FeRuIr6 (Cmmm) / DFT-LDA (remark: not the ground state; doubtful: it includes the strain energy of another functional's geometry) / E_mix (ref. RuIr₃ and FeIr₃, both I4/mmm): 3.887 meV/atom